Simulation summary

According to scalar-relativistic MP2, a neutral Mg atom interacting with a neutral Pd atom in vacuum (lowest electronic state found, relative to the separate atoms) (remark: not checked against measurements) has an interaction energy (0.2 Å apart) of 10069.0 eV, an interaction energy (0.25 Å apart) of 6176.5 eV, an interaction energy (0.3 Å apart) of 4048.4 eV, an interaction energy (0.35 Å apart) of 2811.3 eV, an interaction energy (0.4 Å apart) of 2020.7 eV and an interaction energy (0.45 Å apart) of 1457.4 eV.
At the CCSD(T)//ωB97X-D3(BJ) level, the gas-phase dissociative ionization e⁻ + In(allyl)Me → InMe⁺ + allyl + 2 e⁻ (remark: not checked against measurements) shows a thermochemical threshold energy at 0 K of 7.93 eV.
At the RPBE level, cubic Al in No. 225 (in uniaxial strain normal to (100), lateral lattice held) shows a true tensile stress (at 1.2% tensile strain) of 1.25 GPa, a true tensile stress (at 3% tensile strain) of 2.92 GPa, a true tensile stress (at 6% tensile strain) of 5.21 GPa, a true tensile stress (at 9% tensile strain) of 6.96 GPa, a true tensile stress (at 12% tensile strain) of 8.31 GPa and a true tensile stress (at 15% tensile strain) of 9.36 GPa.
At the r²SCAN-D4//ωB97X-D3(BJ) level, the gas-phase reaction e + SnFBr → SnBr + F⁺ + 2e (remark: not checked against measurements) shows a thermochemical threshold energy at 0 K of 22.59 eV.
According to r²SCAN+rVV10, MeCHO adsorbed on Ru(0001), with a quarter layer of O in hcp hollows (2×2) (coverage 0.99 per nm², intact) has a net Bader charge on the adsorbate of 0.02 e and a work function change on adsorption of -1.27 eV.
At the HSE06//r²SCAN+rVV10 level, the removal of one surface atom as H2O(g) on originally adsorbate-free amorphous HfO₂ following an uptake of 10.0 HCl per nm² (1.20 nm² cell) (remark: not checked against measurements; a rebuilt layer, which a real surface needn't reach; an upper bound; one patch of a glass that a learned potential made) shows a removal energy (at the easiest site found, with any ligands taken from the surface) of 0.63 eV.
According to r²SCAN+rVV10, a regular B-N bond near the interface of h-BN on monolayer WSe2 (1.9 Å into the h-BN from interface 1, total charge 0, reaction: among the atoms of B-N + H2, a step that breaks H-H and forms B-H and N-H) (remark: one path at one site in one model; may include a change elsewhere in the stack; not checked against measurements) has an energy of the initial state relative to the neutral site alone and H2 in the gas of 1.28 eV and an energy of the final state relative to the neutral site alone and H2 in the gas of 2.63 eV.
At the r²SCAN+rVV10 + spin-orbit coupling level, Hf substitutional at the Se site of freestanding single-layer 2H-WSe₂ (remark: such values missed their lab check) shows a transition level above valence band (+1/0) of -0.18 eV, a transition level below conduction band (+1/0) of 1.59 eV and a transition level relative to the vacuum level (+1/0) of -5.27 eV.
According to HSE06, the Hᵢ-Hᵢ associate in hexagonal BN (at the measured lattice, charge +1, spin 1/2, about Cs symmetry, nucleus: N with 3 B at 1.44 to 1.46 Å, 2.16 Å from the atom with the most spin, mean of 2 alike) (remark: this charge is never the stable one) has an isotropic ¹⁴N hyperfine coupling a of 11.4 MHz, an axial ¹⁴N hyperfine coupling b (A∥ = a + 2b) of 8.12 MHz, a quadrupole coupling eQVzz/h of ¹⁴N of 0.78 MHz, a field-gradient asymmetry η of 0.56, a net spin on the atom (in its Voronoi cell) of 0.147 electrons and a net s spin on the atom (in its PAW sphere) of 0.006 electrons.
At the LAK on r²SCAN geometries level, an O atom (bonded to 2 Ga and 2 Zn; 3.30 Å from the defect) at an O vacancy holding two H (charge 0; as two H on metals; the missing O was bonded to 2 In and 1 Ga; nearest metals In at 1.8 Å, Ga at 1.8 Å, In at 2.3 Å, Ga at 3.1 Å and Ga at 3.2 Å) in amorphous In-Ga-Zn oxide (In:Ga:Zn = 1:3:2) (remark: such values missed their lab check; a learned potential made the glass) shows a quadrupole coupling C_Q of ¹⁷O of -2.06 MHz.
At the HSE06 level, the Al_Si-Fᵢ associate in α-quartz SiO₂ (charge +1, spin 1/2, about C1 symmetry, nucleus: Si with 4 O at 1.59 to 1.66 Å, 1.66 Å from the atom with the most spin) (remark: a lower, rearranged state exists; HSE06, which gave the structure, may spread the hole too far; the isotropic part lacks core polarization) shows a principal ²⁹Si hyperfine value (smallest in size) of 22.0 MHz, a principal ²⁹Si hyperfine value (middle in size) of 23.0 MHz and a principal ²⁹Si hyperfine value (largest in size) of 24.0 MHz.
At the PBEsol ΔSCF on r²SCAN+rVV10 geometries level, a surface Ga atom (bonded to 4 O; 2.5 Å below the surface's top heavy atom; one of 2 alike) of a-InGaZnO₄ with OH coverage of 6.9 nm⁻² (remark: its lab check passed, but had no case like this; one small patch, and a learned potential made the glass; the surface is metastable, as it has a lower form; its calibration, in a metal, may not carry over) shows a core-level Ga 2p3/2 binding energy (from the vacuum level, calibrated to one measured line) of 1122.01 eV.
According to r2SCAN, an O atom (bonded to 4 Zn; 2.83 Å from the defect) at an O vacancy holding two H (charge 0; as two H on metals; the missing O was bonded to 1 In, 1 Ga and 2 Zn; nearest metals Ga at 1.8 Å, Zn at 1.8 Å, Zn at 2.5 Å, In at 2.9 Å and Zn at 3.5 Å) in a-InGaZnO (In:Ga:Zn = 1:3:6) (remark: such values missed their lab check; a learned potential made the glass; includes a lasting rearrangement of the glass) has a quadrupole coupling C_Q of ¹⁷O of 1.78 MHz and a field-gradient asymmetry η of 0.87.
At the DD-RSH-CAM level, interstitial Cr in zinc-blende InP in F-43m shows a distance from the Cr atom to its nearest neighbour, P (charge +2) of 2.48 Å and a distance from the Cr atom to its nearest neighbour, P (charge +1) of 2.56 Å.
According to transition-state theory on rev-vdW-DF2//r²SCAN+rVV10, the reaction Si2H6(g) → SiH3* + SiH3* (dissociative adsorption) at the two atoms of one dimer (bare Ge and bare Ge) on H-passivated Si₀.₅Ge₀.₅(001)-2×1, except at the reaction site, pseudomorphic to Si with −2.0% in-plane strain (2.36 nm² cell) (remark: r2SCAN+rVV10 missed its lab check on barriers; one random arrangement of the alloy) has a log10 of the rate of crossing the barrier in s⁻¹ (from the gas at 1 Torr, per free site, 400 °C) of 0.2, a log10 of the rate of crossing the barrier in s⁻¹ (from the gas at 1 Torr, per free site, 600 °C) of 0.6, a log10 of the rate of crossing the barrier in s⁻¹ (from the gas at 1 Torr, per free site, 800 °C) of 0.8, a log10 of the rate of crossing the barrier in s⁻¹ (from the gas at 1 Torr, per free site, 1000 °C) of 1.0, a log10 of the rate constant of crossing the barrier in s⁻¹ (from the adsorbed state, 400 °C) of 8.0 and a log10 of the rate constant of crossing the barrier in s⁻¹ (from the adsorbed state, 600 °C) of 8.8.
According to r²SCAN+rVV10 with HSE06 band edges, Ca_Mo in 2H-MoS₂ in No. 194 (in the growth that favours it most, with chemical potentials relative to the elements of -4.95 eV for Ca and -2.97 eV for Mo) (remark: an unsure finite-size correction; not checked against measurements) has a formation energy with Fermi level at valence band top (charge -3) of 7.51 eV.